{"formula": "asymmetric Σ3 [1-10] tilt boundary joining the (44-5) and (-2-27) planes of two body-centred cubic molybdenum grains", "xc": "PBEsol", "remark": "not checked against measurements", "work of separation [J/m²]": 5.94}
{"formula": "substrate-free 1L 2H-WSe2 containing an intralayer Al interstitial", "xc": "HSE06", "remark": "the same atoms are lower as another defect; such values missed their lab check", "transition level above valence band (+1/0) [eV]": 0.30, "transition level below conduction band (+1/0) [eV]": 1.77, "transition level relative to the vacuum level (+1/0) [eV]": -5.17, "transition level above valence band (0/-1) [eV]": 1.23, "transition level below conduction band (0/-1) [eV]": 0.84, "transition level relative to the vacuum level (0/-1) [eV]": -4.24}
{"formula": "a-InGaZnO (In:Ga:Zn = 2:3:1) with one O atom replaced by N", "case": "O site originally coordinated by two Ga (1.86, 2.06 Å) and two In (2.20, 2.23 Å), Fermi level at the CBM, relative to ½N2 and ½O2", "xc": "HSE06", "remark": "a learned potential made the glass; not checked against measurements, and a related check on crystals missed; one site in one model", "formation energy (charge +1) [eV]": 5.73, "formation energy (charge -1) [eV]": 3.34}
{"formula": "Rh_6 on NH-terminated TiN(111), NH filling every site of the next N layer", "case": "most favorable adsorption geometry found, cluster unreacted with the surface", "xc": "r2SCAN+rVV10", "remark": "this method missed its lab check; rests on an intact structure that is metastable against reacting with the surface; an idealized termination", "binding energy per atom against isolated adatoms (positive if bound) [eV]": 1.09, "energy to detach one atom as an isolated adatom [eV]": 1.74, "energy per atom relative to the bulk metal [eV]": 2.42, "binding energy per atom against free atoms (positive if bound) [eV]": 3.37, "energy to split into adsorbed clusters of 4 and 2 atoms [eV]": 3.09, "energy to split into adsorbed clusters of 3 and 3 atoms [eV]": 3.71}
{"formula": "LaF3 (0001)", "case": "ligand transfer F* + Al(CH3)3 → CH3* + AlF(CH3)2, which hands CH3 to a top La atom (originally bonded to 9 F), periodic surface cell, 1.33 nm² in area", "xc": "rev-vdW-DF2//r2SCAN+rVV10", "remark": "not checked against measurements", "adsorption energy before reaction (negative if bound) [eV]": -1.24, "reaction energy (from the separated reactants to the adsorbed products, before desorption) [eV]": -0.08}
{"formula": "the gas-phase dissociation RuO2H → Ru(O)H + O", "xc": "CCSD(T)//ωB97X-D3(BJ)", "remark": "not checked against measurements; some of this molecule's thresholds have a large triples correction", "bond dissociation energy at 0 K [eV]": 5.41}
{"formula": "the gas-phase ion-pair formation e⁻ + Pt(MeCp)Me3 → Pt(MeCp)Me2⁺ + CH3⁻ + e⁻", "xc": "r2SCAN-D4//ωB97X-D3(BJ)", "remark": "not checked against measurements", "thermochemical threshold energy at 0 K [eV]": 8.79}
{"formula": "the reaction HCN* → CH* + N* on Ir(111) precovered with 5.8 CH per nm²", "case": "1.03 nm² cell", "xc": "harmonic transition-state theory on RPBE//rev-vdW-DF2", "log10 of the forward rate constant in s⁻¹ (200 °C)": -1.4, "log10 of the forward rate constant in s⁻¹ (300 °C)": 1.0, "log10 of the forward rate constant in s⁻¹ (400 °C)": 2.8, "log10 of the backward rate constant in s⁻¹ (300 °C, per site at unit coverages)": -2.2, "log10 of the reaction probability per collision from the gas (300 °C, if the layer doesn't block it)": -14.1}
{"formula": "a Si dangling bond (backed by three N) near the interface of Si3N4 on the polar faces of Al0.25Ga0.75N", "case": "1.0 Å into the amorphous Si3N4 from interface 2, the N face, (000-1), of Al0.25Ga0.75N against Si3N4, total charge 0, reaction: Si• + H2 → Si-H + H", "xc": "RPBE", "remark": "one path at one site in one model; the products have a lower arrangement; not checked against measurements", "reverse barrier [eV]": 0.08, "reaction energy (final less initial state) [eV]": 0.57}
{"formula": "Ti2AlC", "sg": "P63/mmc", "case": "B trapped at a vacancy of C, B next to 6 Ti, including the vacancy's formation, B taken from α-rhombohedral B, removed C referred to the pure element", "xc": "r2SCAN+rVV10 on rescaled r2SCAN geometries", "remark": "not checked against measurements", "solution energy (without zero-point energy) [eV]": 1.58}
{"formula": "perovskite superlattice with SrTiO3 and LaAlO3 layered parallel to the (001) plane", "case": "2 + 2 cation planes per period, cell relaxed to zero stress, P4bm", "xc": "r2SCAN+rVV10", "remark": "not checked against measurements", "mean bond length of Sr [Å]": 2.704, "shortest bond of Sr [Å]": 2.561, "effective coordination number of Sr": 11.1, "largest displacement of Sr from its ideal site [Å]": 0.19, "mean bond length of La [Å]": 2.655, "shortest bond of La [Å]": 2.510}
{"formula": "bare Rh(111)", "case": "C atom (in C8H10O2Ru; bonded to 2 H, C and Ru; one of 2 alike) of the adsorbed product of the step Ru(dmbd)(CO)3 → Ru(dmbd)(CO)2* + CO* (dmbd = 2,3-dimethylbutadiene), coverage 1.01 per nm²", "xc": "RPBE ΔSCF on r2SCAN+rVV10 geometries", "remark": "not checked against measurements; the product may have lower forms; a charge-transfer final state, so the main line may lie higher", "core-level C 1s binding-energy shift (relative to C bonded to 2 H, C and Ru in gaseous Ru(dmbd)(CO)3, after adding the adsorbate-free surface's work function) [eV]": -1.43}
{"formula": "beta-silicon nitride", "case": "Cr interstitial (Cr_i)", "xc": "DD-RSH-CAM", "remark": "a lower state may be missing; this method missed its lab check on levels", "zero phonon line (electron capture at charge +2) [eV]": 4.26, "relaxation energy (electron capture at charge +2) [eV]": 0.93, "mean phonon energy (electron capture at charge +2) [meV]": 76, "classical barrier to nonradiative capture (electron capture at charge +2) [eV]": 2.99, "emission peak if radiative (electron capture at charge +2) [eV]": 3.33, "emission width at 300 K (electron capture at charge +2) [eV]": 0.66}
{"formula": "the gas-phase dissociation ZnCl(dmp) → ZnCl + dmp", "case": "dmp: 3-dimethylaminopropyl", "xc": "r2SCAN-D4//ωB97X-D3(BJ)", "remark": "not checked against measurements", "bond dissociation energy at 0 K [eV]": 3.38}
{"formula": "boron phosphide", "sg": "F-43m", "case": "positive Frank partial dislocation, Burgers vector b = 1/3⟨111⟩, dislocation line ∥ ⟨110⟩, stacking fault plane (111), most stable core found, periodic dipole array, core–core distance 16 Å", "xc": "dielectric-dependent r2SCAN hybrid on r2SCAN geometries", "remark": "not checked against measurements; the cell has little or no gap, so it may not be converged", "line energy (core, elastic and stacking fault parts, mean of the B and P cores) [eV/Å]": 2.290}
{"formula": "zinc blende GeSi", "sg": "F-43m", "case": "Br dopant on a Ge site (Br_Ge)", "xc": "r2SCAN with HSE06 band edges", "remark": "a lower state may be missing", "transition level above valence band (+1/0) [eV]": 0.71, "transition level below conduction band (+1/0) [eV]": 0.39}
{"formula": "tetragonal (P42/nmc) phase of HfO2 doped with Dy on 6.25% of cation sites, with 1.56% of the O sites vacant for charge compensation", "case": "cell and ions relaxed to zero stress, single Hf30Dy2O63 SQS cell", "xc": "r2SCAN", "remark": "the same calculation in r2SCAN+rVV10 missed its lab check; the tetragonal cell has distorted in this method", "energy relative to the polar Pca21 phase [meV per formula unit]": 38.7}
{"formula": "HZO", "sg": "Pc", "case": "complex formed by a C dopant on an O site and an O vacancy defect (C_O–Vac_O), polar orthorhombic phase, Hf and Zr in alternate (001) planes, charge -1, spin 1/2, on the O site with 1 Hf and 2 Zr at a mean 2.11 Å and the O site with 2 Hf and 2 Zr at a mean 2.19 Å, about C1 symmetry, nucleus: Zr with 6 O at 2.11 to 2.23 Å, with the most spin", "xc": "r2SCAN on HSE06 geometries", "remark": "this charge is never the stable one; the isotropic part lacks core polarization; in a test radical the isotropic part was over 25% off the all-electron value", "axial ⁹¹Zr hyperfine coupling b (A∥ = a + 2b) [MHz]": -16.6}
{"formula": "clean NiAl(110)", "case": "Cl atom (in Cl2Ga; bonded to Ga, and to Al of the surface) of reacted GaCl3 (split into Cl2Ga (on Al and Ni) and Cl (on Al and Ni)), areal coverage of 1.08 per square nanometer", "xc": "r2SCAN ΔSCF on r2SCAN+rVV10 geometries", "remark": "its lab check passed, but had no case like this; other products may be lower", "core-level Cl 2p3/2 binding energy (from the Fermi level, calibrated to one measured line) [eV]": 198.61}
{"formula": "Rh2Si(011)", "sg": "Pnma", "case": "outer planes as cut: Rh2/Rh2/Rh2/Rh2 at depths of 0.0/0.9/1.3/2.2 Å, axes: 5.5 × 3.9 × 7.4 Å", "xc": "optB88-vdW//rev-vdW-DF2", "remark": "not checked against measurements", "work function [eV]": 4.73}
{"formula": "rutile TiO2/SiO2 (101) superlattice", "case": "period of 2 + 1 cation planes, zero-stress cell, P21/c symmetry, axes of the ideal rutile cell, single domain, constant strain, T = 0 K", "xc": "r2SCAN+rVV10 with PBEsol's Born charges and ε∞", "remark": "this method missed its lab check; undoped rutile TiO2 comes out much too soft", "mean static permittivity": 40.9, "static permittivity normal to the layers": 39.6, "static permittivity along a": 36.2, "static permittivity along b": 49.6, "static permittivity along c": 37.0}
{"formula": "the gas-phase reaction PH2F → PH + HF", "xc": "PBE0-D3(BJ)", "magnitude of the transition state's imaginary frequency [cm-1]": 1163, "P-H distance in the transition state (breaking bond) [Å]": 1.689, "P-F distance in the transition state (breaking bond) [Å]": 2.041, "F-H distance in the transition state (forming bond) [Å]": 1.082}
{"formula": "amorphous indium gallium zinc oxide with an atomic ratio of In:Ga:Zn = 5:1:6", "case": "O atom (bonded to 2 In and 2 Zn; 2.84 Å from the defect) at interstitial H (charge -1; as H on metal; nearest metals Zn at 1.7 Å, In at 2.0 Å, In at 2.6 Å, Zn at 3.0 Å and Ga at 3.1 Å)", "xc": "HSE06 on r2SCAN geometries", "remark": "such values missed their lab check; a learned potential made the glass; usually not the lowest form at this charge; the sign means little, as η is near 1", "quadrupole coupling C_Q of ¹⁷O [MHz]": 3.29}
{"formula": "wurtzite GaN", "sg": "P63mc", "case": "Hg on Ga's site, in its lowest form at each charge", "xc": "HSE06", "remark": "not checked against measurements", "lowest principal value of the elastic dipole (positive if it expands the crystal) (charge +1, Fermi level at the valence band top) [eV]": 9.7, "middle principal value of the elastic dipole (positive if it expands the crystal) (charge +1, Fermi level at the valence band top) [eV]": 11.3, "highest principal value of the elastic dipole (positive if it expands the crystal) (charge +1, Fermi level at the valence band top) [eV]": 18.5}